First-principles data

Crystal & Case & Method & Remark & Shortest Sn-Al contact [Å] & Shortest Sn-Cu contact [Å] & Bader charge of the Sn solute [e] & Extra boundary-normal displacement of the grains compared with the clean boundary (positive = expansion) [Å] \\
\hline
Sn substituting for Al at the Σ5 (310)[001] symmetric tilt grain boundary in θ-CuAl2 & number of solute atoms per unit GB area = 2.2 nm⁻² & r2SCAN & may include another fault beside the boundary & 2.84 & 2.92 & -0.34 & 0.10 \\